Within DFT (PBEsol), polar orthorhombic (Pca21) Hf0.5Zr0.5O2 with Y on 6.25% of the cation sites and compensating vacancies on 1.56% of the O sites ((001) film at -2% biaxial strain, one quasi-random Hf15Zr15Y2O63 cell, single domain, axis 1 the long one and 3 along the polarization as counted from fluorite) (remark: not checked against measurements) is found to have an elastic stiffness C44 of 83 GPa, an elastic stiffness C55 of 86 GPa and an elastic stiffness C66 of 128 GPa.